Computed values

| Compound | Space group | Case | Theory | Remark | Result |
|---|---|---|---|---|---|
| OH-terminated α-cristobalite SiO2(101) bearing 4.9 single Si–OH groups per square nanometer | - | Cl atom (in CH3Cl3Mo; bonded to Mo; one of 3 alike) of the adsorbed product of the step O-MoCl4* + AlMe3 → O-MoMeCl3* + AlMe2Cl (earlier: MoCl5 binds at O-H and loses Cl as HCl), coverage 0.61 per nm² | r2SCAN+rVV10 | the product may have lower forms | bond length Cl-Mo 2.28 Å; height above the adsorbate-free surface's top heavy atom 1.4 Å |
| bare Co(0001) | - | HfCl4 adsorbed on a full inhibitor layer of acetylacetone (enol) (bound by Hacac → C5H7O2* + ½ H2; 2.7 per nm²), 1.47 nm² cell, gas at 10 Pa | transition-state theory on r2SCAN+rVV10 | not checked against measurements; with estimated vibrations | log10 of the equilibrium fractional coverage by the intact molecule, ignoring reactions (250 °C) -9.2 |
| α-Al2O3 | - | Co interstitial (Co_i), net spin 3 μB at charge +2 and 2 μB at charge +1 | HISS | such barriers missed their lab check, and real ones can be far lower | classical capture barrier from the configuration-coordinate curves (hole capture at charge +1) 1.62 eV; Marcus capture barrier (hole capture at charge +1) 1.60 eV |
| NHNH* → 2 NH* on N/Ti-terminated TiN(100) | - | - | harmonic transition-state theory on optB88-vdW//rev-vdW-DF2 | the same calculation in rev-vdW-DF2 missed its lab check on barriers | log10 of the forward rate constant in s⁻¹ (200 °C) -0.6; log10 of the forward rate constant in s⁻¹ (300 °C) 2.0; log10 of the forward rate constant in s⁻¹ (400 °C) 3.8; log10 of the backward rate constant in s⁻¹ (300 °C, per site at unit coverages) -1.3; log10 of the reaction probability per collision from the gas (300 °C) 0.0 |
| wurtzite-structure (B4) CoO(0001) with 5.7 bridging OH per nm², standing in for the native oxide of cobalt | - | H2 adsorbed on a full inhibitor layer of acetic acid (bound by AcOH + OH* → C2H3O2* + H2O; 5.7 per nm²), 1.40 nm² cell, gas at 10 Pa | transition-state theory on r2SCAN+rVV10 | this method missed its lab check on layers' densities and losses | log10 of the equilibrium fractional coverage by the intact molecule, ignoring reactions (250 °C) -8.5 |
| gaseous OsOCl2⁻ | - | doublet, anion of: dichlorooxoosmium | ωB97X-D3(BJ) | - | zero-point energy 0.134 eV |
| Pt (111), bare | - | reaction HfCp2Me2 → C12H15Hf* + H* (by C-H scission; HfCp2Me2 = bis(cyclopentadienyl)dimethylhafnium), 1.07 nm² cell, gas at 10 Pa | transition-state theory on r2SCAN+rVV10 | this method missed its lab check on sticking probabilities; a lower, reacted state exists; its electronic state is in doubt; with estimated vibrations | Arrhenius activation energy of the reaction from the adsorbed state (250 °C) 0.08 eV; log10 of the prefactor of the reaction from the adsorbed state in s⁻¹ (250 °C) 12.8; log10 of the rate constant of the reaction from the adsorbed state in s⁻¹ (250 °C) 12.0; log10 of the reverse rate constant in s⁻¹ (250 °C) 4.5; log10 of the reaction probability per collision (250 °C) 0.0 |
| reaction NiCl(NH2)(g) → NiCl(g) + NH2(g) | - | - | r2SCAN-D4//ωB97X-D3(BJ) | not checked against measurements | bond dissociation energy at 0 K 3.44 eV |
| single Rh adatom on Rh(111) with 3% in-plane biaxial tension | - | - | transition-state theory on PBEsol | not checked against measurements; functionals disagree on its spin | rate per path of hopping in the easiest direction (25 °C) 5.9e+06 s⁻¹; rate per path of hopping in the easiest direction (100 °C) 8.6e+07 s⁻¹; rate per path of hopping in the easiest direction (250 °C) 1.8e+09 s⁻¹; rate per path of hopping in the easiest direction (400 °C) 9.7e+09 s⁻¹ |
| SiO2 on diamond(111) | - | O atom (bonded to 2 Si at 1.60 Å with an angle of 153°; 4.9 Å into the amorphous SiO2 from the interface) in a stack | r2SCAN ΔSCF on HSE06 geometries | atoms' shifts narrowly missed their lab check; one small model of the interface | core-level O 1s binding-energy shift (relative to the mean line inside the amorphous SiO2) -0.02 eV |
| loss of one O atom from adsorbed MoO2I to the Mo(110) surface, leaving MoOI* and O*, at an oxygen precoverage of 6.2 atoms per nm² | - | 1.12 nm² cell | r2SCAN+rVV10//rev-vdW-DF2 | the same calculation in rev-vdW-DF2 missed its lab check on clean surfaces' barriers; the layer rearranges into a higher form than its reference, and a lower one may exist; the clean surface's value is doubtful | energy of the transition state less that on the clean surface, both relative to the gas 1.75 eV |
| bare (0001)-oriented ruthenium surface | - | ordered monolayer of the thiol C4H10S (R-SH → RS* + ½ H2, R = butyl), 4.54 molecules per nm², 2 per cell | optB88-vdW on rev-vdW-DF2 geometries | not checked against measurements; noisy by about 0.05 eV | work function of the uncoated surface 5.32 eV |
| tin-doped tetragonal-phase HfO2 (P42/nmc), doping level 6.25% of cation sites | - | clamped to the polar phase's (111) plane at 0% biaxial strain, in its own lowest orientation, one quasi-random Hf30Sn2O64 cell | r2SCAN+rVV10 | the tetragonal cell is distorted, and is tetragonal only on average | volume per cation site 33.37 Å³; mean in-plane stress (positive if tensile) 0.7 GPa |
| monoclinic HfO2(010) between TiN(001) electrodes with 7.5 more O per nm² | - | Hf atom (bonded to 5 O at 1.99 to 2.13 Å; 2.1 Å from the defect's centre; 3.1 Å into the monoclinic HfO2(010) from the electrode's outer plane) at an O vacancy (1.6 Å into the monoclinic HfO2(010) from the electrode's outer plane) in a stack | PBEsol ΔSCF on r2SCAN geometries | atoms' shifts narrowly missed their lab check; one small model of the interface; a lower structure may be missing; a final state screened by an electron from the metal, up to 1 eV under the poorly screened one; the oxide's binding energies are probably too high | difference of the Hf 4f binding energy from that of gaseous HfF4 (the solid's counted from the Fermi level, and the gas's from the vacuum level) -8.66 eV |
| one adsorbed W atom on the bare (100) surface of TiC | - | unreacted with the surface | r2SCAN+rVV10 | this method missed its lab check | binding energy against the free atom (positive if bound) 5.02 eV |
| Cu | No. 225 | pair of substitutional silver (replacing copper) and interstitial nitrogen atoms, 108-site supercell | RPBE on rescaled r2SCAN geometries | not checked against measurements; only an order of magnitude, with no vibrational entropy | log10 of the equilibrium pairing constant (the pairs' concentration over the product of the lone atoms', all per host atom, in dilute solution at 100 °C) 2.1; log10 of the equilibrium pairing constant (the pairs' concentration over the product of the lone atoms', all per host atom, in dilute solution at 400 °C) 1.8 |
| a-InGaZnO4 at a low density of 5.24 g/cm³ | - | O atom (bonded to 1 In and 2 Zn; 2.50 Å from the defect) at interstitial H (charge -1; as H on metal; nearest metals Zn at 1.7 Å, Zn at 1.8 Å, Zn at 2.9 Å, In at 3.0 Å and Ga at 3.6 Å) | r2SCAN | not checked against measurements; a learned potential made the glass; usually not the lowest form at this charge; includes a lasting rearrangement of the glass; without the cell's charged background, about 0.2 eV higher per unit of positive charge; with the core hole its sign may differ | initial-state O 1s binding-energy shift (relative to its element's mean in the defect-free film) -0.71 eV; initial-state O 1s binding-energy shift (relative to the same atom without the defect) -0.41 eV |
| 4H-SiC | - | O–vacancy complex (O_C–V_Si), 4H polytype, charge +1, spin 3/2, on the hexagonal site of C and the quasi-cubic site of Si, about Cs symmetry, nucleus: C with 3 Si at 1.84 to 1.85 Å, with the most spin, mean of 3 alike | DD-PBE0 on HSE06 geometries | a state with opposed spins is lower; not HSE06's ground state | isotropic ¹³C hyperfine coupling a 31.5 MHz; axial ¹³C hyperfine coupling b (A∥ = a + 2b) 20.9 MHz; net spin on the atom (in its Voronoi cell) 0.744 electrons |
| reaction MoCp(NH)* → Mo(NH)* + (Cp)* on Mo/N-terminated β-Mo2N(001) | - | - | RPBE//rev-vdW-DF2 | the saddle has no imaginary mode on a rigid slab; close to its periodic image, so may depend on the cell's size; a much lower path may exist; DFT didn't follow the whole path | activation barrier from the adsorbed reactant 2.57 eV |
| an O vacancy near the interface of HfO2/SiO2 on Si(001) | - | 2.1 Å into the amorphous SiO2 from interface 3, the second interface of SiO2 with HfO2, total charge 0, reaction: Si-Si + H2 → Si-H + H-Si | r2SCAN | one path at one site in one model; not checked against measurements | energy of the initial state relative to the neutral site alone and H2 in the gas -0.18 eV; energy of the transition state relative to the neutral site alone and H2 in the gas 1.38 eV; energy of the final state relative to the neutral site alone and H2 in the gas -2.02 eV |
| reaction cyclo[C(CH2CH3)(SiH2)CHCHCHCH]* → cyclo[C(CH2CH3)(SiH)CHCHCHCH]* + H* on Ni/Si-terminated NiSi(010) (axes b < a < c) | - | - | optB88-vdW//rev-vdW-DF2 | not checked against measurements | reaction energy (each species adsorbed separately) -0.21 eV |
| stack of monoclinic HfO2(001) between TaC(001) electrodes | - | - | HSE06 | one small model of the interface | number of Bader electrons gained by the electrode per interface area -0.99 per nm² |
| the gas-phase reaction Ti(C5Me5)(NEtMe)3 → Ti(C5Me5)(NEtMe)2 + NEtMe | - | - | r2SCAN-D4//PBE0-D3(BJ) | not checked against measurements | bond dissociation enthalpy at 298 K 259.7 kJ/mol |
| elementary step AlH2(N(CH3)2)* → AlH(N(CH3)2)* + H* over the Al-terminated Al3Ta(110) slab | - | - | RPBE//rev-vdW-DF2 | the top lies below the separated reactants or products | activation barrier from the adsorbed reactant 0.46 eV; energy of the transition state relative to the gas-phase reactant -1.11 eV |